Q: What does PBE give for AuPS$_4$ (space group I$\bar{4}$) (remark: without LO-TO splitting)?
A: The maximum zone-center phonon frequency (no LO-TO splitting) is 506 cm-1.

Q: What does PBEsol give for Hf$_2$SnGeO$_8$ (space group Cmm2) (remark: without LO-TO splitting)?
A: The maximum zone-center phonon frequency (no LO-TO splitting) is 789 cm-1.